Q: What does r2SCAN give for ZrNbSiGe (space group Pmmm) (under biaxial strain of -0.5% in the (100) plane)?
A: The volume is 17.4 Å³/atom.

Q: What does PBEsol give for CuHg2GaS4 (space group Ama2)?
A: The formation energy is -0.38 eV/atom.

Task: estimate the HSE06 result for BaAgBiTe3 (space group P21/m).
Answer: calculated band gap 1.29 eV

Task: estimate the r2SCAN result for ZnInPO (space group Pmc21) (-2.25% strain along [100], no Poisson relaxation).
Answer: mean distance to the nearest neighbour 2.140 Å, shortest distance from P to its first shell of neighbours 2.277 Å and longest distance from P to its first shell of neighbours 2.500 Å